First-principles data

1. Fm-3m YP(100) on F-43m InAs(100): r2SCAN+rVV10 (remark: this method failed a lab check: work of separation) interfacial work of separation 0.661 J/m2
2. P63mc AlN(11-20) on P-4m2 Ga2AsP(100) [zincblende (110)]: r2SCAN+rVV10 interfacial work of separation 1.16 J/m2, smallest cross-interface atomic separation 1.85 Å, dipole potential step across the interface -0.620 eV
3. tetragonal AgAlSe2(101) covered by cubic BaF2(110): r2SCAN+rVV10 interfacial work of separation 0.789 J/m2, smallest cross-interface atomic separation 1.71 Å, dipole potential step across the interface -1.91 eV
4. brownmillerite-type Ca2Al2O5(010) covered by cubic CuCl(110): r2SCAN+rVV10 interfacial work of separation 1.08 J/m2, smallest cross-interface atomic separation 1.85 Å, dipole potential step across the interface 0.755 eV
5. CoAl(110)/V-ended 211 MAX-type V2AlC(0001): r2SCAN+rVV10 interfacial work of separation 4.89 J/m2, Wad (capped at 2γ_metal) 4.89 J/m2, equilibrium wetting angle θeq 33.8 degrees, interfacial separation 2.12 Å
6. rhombohedral NaRhO2(10-14) covered by cubic NaF(100): r2SCAN+rVV10 interfacial work of separation 1.26 J/m2, smallest cross-interface atomic separation 2.22 Å, dipole potential step across the interface -1.31 eV
7. tetragonal MoSi2(001) covered by fcc Rh(111): r2SCAN+rVV10 interfacial work of separation 5.12 J/m2, smallest cross-interface atomic separation 2.27 Å, Φ(Rh) − Φ(MoSi2) 0.636 eV
8. tetragonal SnO2(100) covered by rhombohedral Ni3C(01-12): r2SCAN+rVV10 (remark: this method failed a lab check: work of separation) interfacial work of separation 2.16 J/m2
9. Pm-3m MgAg(100) on Fm-3m MgO(100): r2SCAN+rVV10 (remark: this method failed a lab check: work of separation) interfacial work of separation 0.629 J/m2
10. orthorhombic SrZrO3(010) covered by orthorhombic CaZrO3(010): r2SCAN+rVV10 interfacial work of separation 2.87 J/m2, smallest cross-interface atomic separation 2.10 Å, dipole potential step across the interface 1.57 eV
11. fcc Cu(100) covered by hexagonal Ru(10-11), lattice match 2: r2SCAN+rVV10 interfacial work of separation 4.24 J/m2, smallest cross-interface atomic separation 2.47 Å, Φ(Ru) − Φ(Cu) 0.497 eV
12. orthorhombic PbBi2S4(001) covered by cubic KZnF3(100): r2SCAN+rVV10 interfacial work of separation 0.547 J/m2, smallest cross-interface atomic separation 2.35 Å, dipole potential step across the interface -0.210 eV
13. hexagonal HfB2(10-11) covered by hexagonal Ta5N6(0001): r2SCAN+rVV10 interfacial work of separation 3.23 J/m2, smallest cross-interface atomic separation 2.18 Å, Φ(Ta5N6) − Φ(HfB2) -0.386 eV
14. cubic CdS(110) covered by tetragonal BaTiO3(100): r2SCAN+rVV10 interfacial work of separation 0.749 J/m2, smallest cross-interface atomic separation 2.39 Å, dipole potential step across the interface -0.663 eV
15. orthorhombic TiSi(001) covered by hcp Os(10-11), lattice match 4: r2SCAN+rVV10 interfacial work of separation 5.04 J/m2, smallest cross-interface atomic separation 2.31 Å, Φ(Os) − Φ(TiSi) 1.42 eV
16. hexagonal AuSn(10-11) covered by bcc Cr(110): r2SCAN+rVV10 interfacial work of separation 2.87 J/m2, smallest cross-interface atomic separation 2.66 Å, Φ(Cr) − Φ(AuSn) 0.539 eV
17. tetragonal NbAs(101) covered by cubic ZrN(100), lattice match 2: r2SCAN+rVV10 interfacial work of separation 2.07 J/m2, smallest cross-interface atomic separation 2.39 Å, Φ(ZrN) − Φ(NbAs) -2.29 eV
18. rhombohedral GeTe(11-20) covered by body-centered tetragonal In(101): r2SCAN+rVV10 (remark: this method failed a lab check: work of separation) interfacial work of separation 0.666 J/m2
19. tetragonal ZnF2(110) covered by hexagonal TaSi2(10-10): r2SCAN+rVV10 (remark: this method failed a lab check: work of separation) interfacial work of separation 1.39 J/m2
20. tetragonal BaO2(110) covered by cubic BaSe(100), lattice match 2: r2SCAN+rVV10 interfacial work of separation 0.411 J/m2, smallest cross-interface atomic separation 2.85 Å, dipole potential step across the interface 1.13 eV
21. orthorhombic Nb2C(100) covered by bcc W(100): r2SCAN+rVV10 interfacial work of separation 5.79 J/m2, smallest cross-interface atomic separation 2.26 Å, Φ(W) − Φ(Nb2C) 0.734 eV
22. cubic CsPbBr3(100) covered by fcc Au(100): r2SCAN+rVV10 (remark: this method failed a lab check: work of separation) interfacial work of separation 0.661 J/m2
23. cubic Si(110) covered by hexagonal MoS2(0001), lattice match 4: r2SCAN+rVV10 interfacial work of separation 0.289 J/m2, smallest cross-interface atomic separation 2.49 Å, dipole potential step across the interface 0.0838 eV
24. monoclinic CaGa4O7(100) covered by hexagonal Ru(0001): r2SCAN+rVV10 (remark: this method failed a lab check: work of separation) interfacial work of separation 2.16 J/m2
25. monoclinic SrNb2O6(010) covered by cubic NaCl(110), lattice match 2: r2SCAN+rVV10 interfacial work of separation 0.763 J/m2, smallest cross-interface atomic separation 2.28 Å, dipole potential step across the interface 0.190 eV
26. Fm-3m Au(110) on F-43m InP(110): r2SCAN+rVV10 (remark: this method failed a lab check: work of separation) interfacial work of separation 1.58 J/m2
27. P63/mmc MoSe2(0001) on P63/mmc Al5C3N(0001): r2SCAN+rVV10 interfacial work of separation 0.582 J/m2, smallest cross-interface atomic separation 2.83 Å, dipole potential step across the interface 0.116 eV
28. rock-salt LiF(100) covered by cubic NaF(100): r2SCAN+rVV10 interfacial work of separation 0.269 J/m2, smallest cross-interface atomic separation 2.03 Å, dipole potential step across the interface -0.381 eV
29. orthorhombic CaZrO3(010) covered by cubic TaIr3(100): r2SCAN+rVV10 (remark: this method failed a lab check: work of separation) interfacial work of separation 2.97 J/m2
30. Fm-3m Ir(110) on P6/mmm YSi2(10-10), fit 2: r2SCAN+rVV10 interfacial work of separation 4.98 J/m2, smallest cross-interface atomic separation 2.33 Å, Φ(Ir) − Φ(YSi2) 0.461 eV
31. Im-3m Mo(110) on P63/mmc Be(0001): r2SCAN+rVV10 interfacial work of separation 4.62 J/m2, smallest cross-interface atomic separation 2.27 Å, Φ(Mo) − Φ(Be) -0.767 eV
32. Rh(001)/ZrO2(210) (polar orthorhombic hafnia type): r2SCAN+rVV10 (remark: this method failed a lab check: a work of adhesion's change between two substrates) interfacial work of separation 1.73 J/m2, Wad (capped at 2γ_metal) 1.73 J/m2, equilibrium wetting angle θeq 116 degrees